Calculated properties

[HSE06 on r²SCAN geometries] cubic C in Fd-3m, cubic, W dopant on the C lattice site at the Shockley partial with 30° between its line and Burgers vector, Burgers vector 1/6⟨112⟩, line along ⟨110⟩, glide plane (111), core structure: glide set, with its core atoms paired along the line, one defect per 10.1 Å of line (remark: not checked against measurements): ground-state charge of the core-segregated defect with E_F at the middle of the band gap = -2 e, most stable charge state in the bulk with the Fermi level at mid-gap = 0.00 e, ε(+2/+1) − E_VBM,bulk at the core = 0.67 eV, ε(+1/0) − E_VBM,bulk at the core = 1.81 eV, ε(0/-2) − E_VBM,bulk at the core = 2.06 eV, bulk defect level (+2/+1) above E_v = 0.41 eV
[transition-state theory with Eckart tunneling on ωB97M-V//ωB97X-D3(BJ)] gas-phase formation of InF3 and CH4 from In(CH3)F2 and HF by protonolysis (remark: this method missed its lab check on rates): log10 of the fraction of collisions leading to reaction at 100 °C (high-pressure limit) = -12.1, log10 of the fraction of collisions leading to reaction at 200 °C (high-pressure limit) = -10.5, log10 of the fraction of collisions leading to reaction at 300 °C (high-pressure limit) = -9.4, log10 of the fraction of collisions leading to reaction at 400 °C (high-pressure limit) = -8.5
[HSE06 on r²SCAN geometries] amorphous oxide of In and Ga in the atomic ratio 3:1, O atom (bonded to 3 In and 1 Ga; 2.91 Å from the defect) (the higher in coupling of 2 such) at an O vacancy holding one H (charge +1; as H on metal; the missing O was bonded to 4 In; nearest metals In at 2.2 Å, In at 2.4 Å, In at 2.6 Å, In at 2.7 Å and Ga at 2.9 Å) (remark: such values missed their lab check; a learned potential made the glass): ¹⁷O quadrupolar coupling constant C_Q = 3.04 MHz
[G0W0@ωB97X-D3(BJ)//ωB97X-D3(BJ)] gaseous MnI3, name: manganese triiodide (remark: not checked against measurements; spin-contaminated): vertical ionization energy from occupied level 7 (counted from the HOMO, degenerate levels as one) = 10.2 eV, vertical ionization energy from occupied level 8 (counted from the HOMO, degenerate levels as one) = 10.4 eV, vertical ionization energy from occupied level 9 (counted from the HOMO, degenerate levels as one) = 10.6 eV, vertical ionization energy from occupied level 10 (counted from the HOMO, degenerate levels as one) = 10.9 eV, vertical ionization energy from occupied level 11 (counted from the HOMO, degenerate levels as one) = 11.0 eV, vertical ionization energy from occupied level 12 (counted from the HOMO, degenerate levels as one) = 11.1 eV
[DFT (r2SCAN)] hexagonal Si in P63/mmc, hexagonal, cleavage along the (0001) plane, hexagonal diamond, interplanar spacing at the cut 2.37 Å (remark: on a k-mesh that may miss the band edges): calculated E_g (rigid opening δ = 1.4 Å) = 0.00 eV, calculated E_g (rigid opening δ = 1.9 Å) = 0.28 eV, calculated E_g (rigid opening δ = 2.6 Å) = 0.31 eV, calculated E_g (rigid opening δ = 3.6 Å) = 0.33 eV
[DFT (r2SCAN)] Co atom dissolved interstitially in amorphous Hf2Si2O5N2, q = +2, ensemble mean over amorphous models, lowest-energy site in each (remark: this method missed its lab check; a learned potential made the glass): separation of the cobalt atom from its closest neighbor = 1.99 angstrom
[harmonic transition-state theory on rev-vdW-DF2] decomposition of Si2H6* into SiH3SiH2* and H* over Ni/Si-terminated NiSi(010) (lattice constants ordered b < a < c) (remark: this method missed its lab check on barriers; an adsorbate has partly split; further bonds break past the saddle): log10 k_fwd (s⁻¹) at 200 °C = 11.2, log10 k_fwd (s⁻¹) at 300 °C = 11.6, log10 k_fwd (s⁻¹) at 400 °C = 11.9
[r²SCAN+rVV10//rev-vdW-DF2] dissociation of adsorbed HCHO into adsorbed CH2 and O on Rh(111) with 1.9 preadsorbed Cp ligands per nm², surface cell area 1.57 nm² (remark: not checked against measurements; the slab's lower magnetic state isn't used): reaction energy with each species adsorbed separately = -0.35 eV
[hybrid DFT (HSE06)] near-interface V_O plus H for Al2O3 on As-terminated GaAs(001), 1.8 Å deep in a-Al2O3 from interface 1 (top As-terminated (001) surface of GaAs) (remark: one site in one model): M_tot (spin) for charge state -1 = 0.00 μB, length of the shortest bond formed by the H atom, with Al, charge state -1 = 1.664 angstrom, net atomic charge on the H atom from IAO population analysis, charge state -1 = -0.24 e
[rev-vdW-DF2] H absorbed interstitially just under the (100) surface of Mo, 15.1 H/nm² adlayer (12 per cell), weakest-bound atom placed in its most stable position 2.15 to 4.3 Å beneath the surface, all others adsorbed: vertical offset of H above the highest atoms of the clean substrate = -4.60 angstrom, d_min(H–Mo) = 1.83 angstrom, nearest-neighbor H–H distance between this atom and the rest of the layer = 5.78 angstrom, net charge on hydrogen (Bader partitioning) = -0.48 e
[DFT (PBEsol)] HfO2:Tb (Pca2₁, 12.5% cation-site substitution, 3.12% of O sites vacant for charge balance), zero stress, single Hf28Tb4O62 SQS, homogeneous polarization switching via the tetragonal phase (remark: not checked against measurements): transition-state energy for polarization switching, relative to the initial polar state = 38.7 meV per formula unit, energy of the switched state relative to the initial state, with the dopant sites unchanged = 35.2 meV per formula unit, spontaneous polarisation along c, taken as half the switched charge = 37.6 μC/cm²
[HSE06 on r²SCAN geometries] amorphous oxide of Ga and Zn in the atomic ratio 5:1, Ga atom (bonded to 5 O; 3.72 Å from the defect) at interstitial H (charge -1; as H on metal; nearest metals Ga at 1.7 Å, Ga at 1.9 Å, Ga at 2.7 Å, Ga at 3.3 Å and Ga at 3.4 Å) (remark: such values missed their lab check; a learned potential made the glass; usually not the lowest form at this charge): NQCC C_Q for Ga-71 = -10.8 MHz
[rev-vdW-DF2//r²SCAN+rVV10] clean m-HfO2(-111), ligand transfer O* + Hacnac → O-H* + acnac* (acnac = 4-iminopent-2-en-2-olate), which hands acnac to a top Hf atom (originally bonded to 6 O), 1.31 nm² surface cell (remark: not checked against measurements; the barrier may be largely the molecule's release from another site): activation barrier relative to the adsorbed state = 0.41 eV, apparent activation barrier relative to the separated reactants = -1.47 eV, reverse reaction barrier = 0.38 eV
[optB88-vdW//rev-vdW-DF2] the reaction SiH3CH3* → SiH2CH3* + H* on Si-terminated TaSi2(10-12) precovered with 7.9 Br per nm², 1.53 nm² cell (remark: not checked against measurements; the surface itself rearranges; an adsorbed state may be short-lived; the layer rearranges into a higher form than its reference, and a lower one may exist; the layer has a lower arrangement that the search missed; may include a further rebuilding of the surface): reaction energy with each species adsorbed separately = 0.36 eV
[DFT (r2SCAN)] amorphous oxide of In and Ga in the atomic ratio 1:5, Ga atom (bonded to 5 O; 3.59 Å from the defect) at interstitial H (charge -1; as H on metal; nearest metals Ga at 1.6 Å, In at 2.3 Å, Ga at 3.0 Å, In at 3.1 Å and Ga at 3.2 Å) (remark: not checked against measurements; a learned potential made the glass; usually not the lowest form at this charge; without the cell's charged background, about 0.2 eV higher per unit of positive charge; with the core hole its sign may differ): initial-state contribution to the Ga 1s binding energy shift from the average over Ga atoms in the defect-free film = -0.18 eV, initial-state Ga 1s core-level binding energy shift relative to the same atom in the defect-free structure = 0.01 eV
[LAK on r²SCAN geometries] Ga2O3 (amorphous), O atom (bonded to 3 Ga; 2.88 Å from the defect) at an O vacancy holding two H (charge +2; as one H on metal and a hydroxyl; the missing O was bonded to 3 Ga; nearest metals Ga at 1.7 Å, Ga at 2.1 Å, Ga at 2.9 Å, Ga at 3.3 Å and Ga at 3.4 Å) (remark: such values missed their lab check; a learned potential made the glass): ¹⁷O quadrupolar coupling constant C_Q = 5.28 MHz
[ωB97M-V/SMD//B3LYP-D4] third transition state in the aqueous cleavage of the Si-N bond of Si(OSiH3)(NH2)2-NHSiH3 (a cluster model of silicon oxynitride) by HF with H3PO4, 3 further explicit waters, etchant at 1 mol/L, its parts already together, associative path; at this point: Si-O forms: Si-N WBO (bond to leaving group) = 0.73, q_IAO(central Si) = 1.82 e, net atomic charge of the leaving N from IAO population analysis = -1.15 e, Si-O Wiberg bond order (forming bond) = 0.08
[hybrid DFT (HSE06)] baddeleyite (ZrO2), Ga-N pair (Ga_Zr–N_O), charge -1, spin 1/2, on the O site with 3 Zr at a mean 2.09 Å, about C1 symmetry, nucleus: Ga with 5 O at 1.93 to 2.16 Å and 1 N at 1.98 Å, part of the defect, 1.98 Å from the atom with the most spin (remark: this charge is never the stable one): ⁶⁹Ga nuclear quadrupole coupling eQV_zz/h = -17.9 MHz, η_EFG = 0.66, site spin magnetisation (Voronoi-cell integration) = -0.005 electrons, s-projected spin magnetization within the atom's PAW sphere = -0.008 electrons, spin-up minus spin-down p occupation in the atom's PAW sphere = -0.007 electrons, d-projected spin magnetization within the atom's PAW sphere = 0.004 electrons
[hybrid DFT (HSE06)] 4H-SiC, defect pair of a F-on-C substitution and a vanadium-on-Si substitution, 4H polytype, charge +1, spin 3/2, on the hexagonal site of C and the quasi-cubic site of Si, about C1 symmetry, nucleus: Si with 4 C at 1.87 to 1.89 Å, 5.31 Å from the atom with the most spin (remark: this charge is never the stable one; a state with opposed spins is lower; the ground state is unsure; the isotropic part lacks core polarization): ²⁹Si HFC A_xx (principal value of smallest magnitude) = -13.1 MHz, median-magnitude eigenvalue of A(²⁹Si) = -13.3 MHz, largest-magnitude principal value of the ²⁹Si hyperfine tensor = -16.7 MHz
[harmonic transition-state theory on r²SCAN+rVV10//rev-vdW-DF2] the reaction Ir(EtCp)(chd)* + O* → Ir(cyclo[C(CH2CH2)CHCHCHCH])(chd)* + OH* on Ir(100), chd: 1,3-cyclohexadiene (remark: the same calculation in rev-vdW-DF2 missed its lab check on barriers; an adsorbed state has a lower form, perhaps behind a barrier): log10 of the forward rate coefficient in s⁻¹ per surface site at 200 °C, for unit coverages of the reactants = 3.6, log10 of the forward rate coefficient in s⁻¹ per surface site at 300 °C, for unit coverages of the reactants = 5.1, log10 of the forward rate coefficient in s⁻¹ per surface site at 400 °C, for unit coverages of the reactants = 6.2
[hybrid DFT (HSE06)] diamond-cubic Ge, Sn-H pair (Sn_Ge–H_i), at the measured lattice, charge 0, spin 1/2, about C3v symmetry, nucleus: Ge with 3 Ge at 2.43 to 2.45 Å and 1 Sn at 2.60 Å, 2.6 Å from the atom with the most spin, mean of 3 alike (remark: this charge is never the stable one; sensitive to the k-mesh): site spin magnetisation (Voronoi-cell integration) = 0.033 electrons, s-projected spin magnetization within the atom's PAW sphere = 0.002 electrons, spin-up minus spin-down p occupation in the atom's PAW sphere = 0.013 electrons, d-projected spin magnetization within the atom's PAW sphere = 0.002 electrons
[DFT (r2SCAN)] interstitial H defect in the near-interface region of a HfO2/SiO2/Si0.5Ge0.5(001) stack with the Si0.5Ge0.5 strained to match Si, 0.6 Å into the amorphous SiO2 from interface 1, the upper (001) face of Si0.5Ge0.5 against SiO2, bonded to 1 Ge + 1 Si at charge +1, bonded to 1 Si at charge -1 (remark: one site in one model; shallow levels aren't counted; its rebonding leaves an atom further out short of a bond; its depth differs with its charge): equilibrium charge state with E_F = E_VBM of Si0.5Ge0.5 = 1 e, thermodynamically stable charge state at E_F = E_CBM in Si0.5Ge0.5 = -1 e
[ωB97M-V/C-PCM//B3LYP-D4] wet-etch step in which H3PO4 in water breaks the Ge-O bond of the SiGe cluster model Ge(SiH3)3-OH, 3 extra explicit H2O, [etchant] = 1 M, direct route, no adduct (remark: this method missed its lab check; the change with temperature is unreliable): per-bond log10 TST rate (rate in s⁻¹) for 1 M etchant at T = 80 °C = 2.5, per-bond log10 TST rate (rate in s⁻¹) for 1 M etchant at T = 160 °C = 2.4
[r²SCAN+rVV10] clean GaAs (111)A substrate with the (2×2) surface structure, reaction AsH3(g) → AsH2* + H* (dissociative adsorption; AsH2 goes to the Ga atom and H to the As atom) at two bonded surface atoms (bare Ga and bare As), 1.66 nm² surface cell (remark: this method missed its lab check on barriers): activation barrier relative to the adsorbed state = 1.05 eV, relative energy of the transition state (zero = separated reactants) = 0.63 eV, E_a,rev = 1.14 eV, effective energy barrier (largest climb from any state to any later state on the path) = 1.05 eV